DFT results

RPBE ΔSCF on r2SCAN+rVV10 geometries gives a surface Ru atom (bonded to 6 Al and 4 Ru, and to C and W of the adsorbate; 0.1 Å above the adsorbate-free surface's top heavy atom; one of 2 alike) beside reacted W(CO)6 (split into C4O4W (on Al and Ru) and 2 × CO (on Ru)) on bare RuAl(110) (coverage 1.00 per nm²) (remark: its lab check passed, but had no case like this; other products may be lower) a Ru 3d5/2 chemical shift referenced to the substrate's own Ru 3d5/2 line of 0.47 eV.